DFT results

NiAl12(0 0 1) slab (Im-3), 3.7 Å thick film
functional: hybrid DFT (HSE06)
remark: doubtful: it includes the strain energy of another functional's geometry
specific surface energy: 0.99 J/m2

Rb2CuAuBr6 (I4/mmm)
functional: hybrid DFT (HSE06)
enthalpy of formation: -1.03 eV atom⁻¹

K8Na3Tl13 (R-3m), neutral Tl vacancy (next to 5 K, 1 Na and 6 Tl), 24-atom cell
functional: r2SCAN+SOC
remark: doubtful: the average over energy may be far from the value at the Fermi level itself, and can even change the other way
average DOS within approximately ±0.4 eV of the Fermi level: 0.338 states/eV per atom

Cd3ZnS3Te(0 1 0) slab (Cm), 4.1 Å thick film
functional: DFT-LDA
electron affinity (EA): 3.58 eV

Fe2RhAu (P4/mmm)
functional: HSE12
remark: doubtful: it relaxed to a cell whose proportions differ from the given one's by over 8%
average DOS within approximately ±0.4 eV of the Fermi level: 0.257 states/eV per atom
spin polarization P close to the Fermi level: -34.87 %
maximum local spin moment: 3.501 μ_B

BeAg2SnS4 (I-42m), Ga_Sn, site fraction 1/4
functional: DFT (r2SCAN)
substitution energy: -0.41 eV

Ge4C(1 1 0) slab (C2/m), 10.8 Å thick film
functional: DFT (r2SCAN)
WF: 4.44 eV

SrHN(0 1 0) slab (Pnma), 7.8 Å thick film
functional: DFT (PBEsol)
electron affinity (EA): 1.76 eV

Ti5Rh (P4/mmm), W_Ti (next to 1 Rh and 12 Ti), site fraction 1/20
functional: DFT (r2SCAN)
substitution energy: 0.18 eV

YRuZn2 (I4/mmm), neutral Y-on-Zn antisite, 32-atom cell, from the pure elements
functional: MACE-MPA-0 (machine-learned potential)
E_f: 1.19 eV

In2Po5, Zn_In in a sheet, site fraction 1/10
functional: DFT (PBEsol)
WF: 4.73 eV

Zr2TiZn3 (P4/mmm), (101) surface, 12.2 Å film
functional: hybrid DFT (HSE06)
WF: 3.91 eV

Heusler NbRu2Al, Si_Al, site fraction 1/8
functional: hybrid DFT (HSE06)
average DOS within approximately ±0.4 eV of the Fermi level: 0.180 states/eV per atom

MnCoAl (P4/nmm)
functional: DFT (PBEsol)
bulk modulus B0: 206 GPa

CuInS2(1 0 0) slab (Pnma), 12.8 Å thick film
functional: DFT (r2SCAN)
electron affinity (EA): 4.81 eV
experiment: CuInS2 (chalcopyrite, I-42d): electron affinity 4.04 eV

Sc2C (P-3m1), W_Sc, site fraction 1/18
functional: DFT (r2SCAN)
unit cell dimension a: 3.302 Å
lattice constant c: 5.573 Å
doped-site bond distance d_avg, averaged over the 3 nearest neighbours: 2.030 Å
volumetric strain based on volume per atom: -2.821 %

HfSiO4 (I41/amd), Cu_Hf, site fraction 1/8
functional: hybrid DFT (HSE06)
calculated largest energy gap near the Fermi level: 4.580 eV
calculated HOMO-LUMO energy gap ΔEHL: 0.520 eV
total magnetic moment per cell: 3 μ_B
maximum local spin moment: 1.039 μ_B
experiment: undoped HfSiO4 (amorphous): band gap 6.0 eV

Au3AgIn5 (I-4m2)
functional: vdW-DF3-opt2
calculated energy gap: 0.00 eV

BaCaZnIn (F-43m)
functional: PBEsol+D3
average DOS within approximately ±0.2 eV of the Fermi level: 0.770 states/eV per atom
mean magnitude of the group velocity on the Fermi surface: 4.193 10⁵ m/s

Cs3H2F (I4/mmm)
functional: hybrid DFT (HSE06)
volume: 30.6 Å^3/atom

Sc3PdAg3O8 (C2/m), Sc_Ag^{0} (site 2 of 2), 30-atom supercell, elemental reference states
functional: DFT-LDA
remark: doubtful: it includes the strain energy of another functional's geometry
E_f: -5.27 eV

La2AuZnSi2 (P-6m2), K_La, site fraction 1/8
functional: PET-MAD-S 1.6 (machine-learned potential)
substitution energy: 2.24 eV

Co3CuS8 (R-3), Se_S (next to 3 Co and 1 S), site fraction 1/16
functional: hybrid DFT (HSE06)
average DOS within approximately ±0.4 eV of the Fermi level: 0.324 states/eV per atom

CaRuFeP2 (I-4m2), neutral P vacancy, 25-atom cell, from the pure elements
functional: DFT (PBEsol)
E_f: 4.54 eV

CdHgZn3Te5 (Cm)
functional: HLE16
me*: 0.12 m_e

LiO2(0 0 1) slab (Pbca), 3.7 Å thick film
functional: hybrid DFT (HSE06)
valence band maximum below the vacuum level: 7.38 eV

HfRuFeGa (F-43m), (110) surface, 8.6 Å film
functional: hybrid DFT (HSE06)
remark: doubtful: the cells may be in different spin or electronic states, so their differences needn't come from the stated change
magnetic moment: 0.50 μB/atom

Sb3Se2 (R-3m), S_Se, site fraction 1/14
functional: r2SCAN+rVV10
average DOS within approximately ±0.4 eV of the Fermi level: 0.491 states/eV per atom

Mg4AgGa5(1 0 1) slab (P4/mmm), 6.0 Å thick film
functional: hybrid DFT (HSE06)
calculated energy gap: 0.00 eV

Ba5Al5Si (P-6m2), V_Al^{0} (3-fold site), 44 atoms/cell
functional: DFT (r2SCAN)
remark: doubtful
average DOS within approximately ±0.4 eV of the Fermi level: 0.409 states/eV per atom

Pt5PdCu6 (P2/m)
functional: DFT (r2SCAN)
unit cell dimension a: 4.497 Å
b: 5.490 Å
lattice constant c: 6.557 Å
mass density: 15.06 g/cm³
average nearest-neighbor distance ⟨dNN⟩: 2.625 Å
lattice parameter β (conventional cell): 94.75 degrees

Ca5MgSe6 (P-62m)
functional: PET-MAD-S 1.6 (machine-learned potential)
Hill shear modulus: 12.98 GPa
Young's modulus (Voigt–Reuss–Hill average): 35.23 GPa
frequency of the highest optical mode at Γ in the computed cell: 241.7 1/cm
Poisson's ratio from the Hill-averaged bulk and shear moduli: 0.357